We ran r2SCAN on an O atom (bonded to 1 Ga and 2 Zn; to 1 In, 1 Ga and 2 Zn without the defect; 3.56 Å from the defect) at interstitial H (charge -1; as a hydroxyl; nearest metals In at 2.5 Å, In at 2.5 Å, In at 2.7 Å, Zn at 2.8 Å and Zn at 2.8 Å) in InGaZnO$_{4}$ quenched into the amorphous state at 3 K ps⁻¹ (remark: not checked against measurements; a learned potential made the glass; it may ionize in a larger cell; metals trap two of the electrons, and in HSE06 such forms are almost never as stable as charge +1; includes a lasting rearrangement of the glass; without the cell's charged background, about 0.2 eV higher per unit of positive charge; with the core hole its sign may differ) and found that its initial-state O 1s binding-energy shift (relative to its element's mean in the defect-free film) is -0.51 eV and its initial-state O 1s binding-energy shift (relative to the same atom without the defect) is -0.49 eV.